{"compound": "amorphous-phase LaAlO3", "system": "reaction Al-O + NH3 → Al-NH2 + H-O of one molecule with one Al-O bond, at one 1.79 Å bond picked as typical, with the attacked Al bonded to 4 O, and the leaving O to 2 Al and 1 La at angles of 93° and 126° to the bond", "method": "rev-vdW-DF2 on r²SCAN+rVV10 geometries", "remark": "not checked against measurements; a learned potential made the glass; other bonds change too; the search is unsure in glasses with a metal; includes a lasting rearrangement of the glass", "energy of the molecular precursor state relative to the gas-phase molecule plus the empty glass [eV]": 1.03}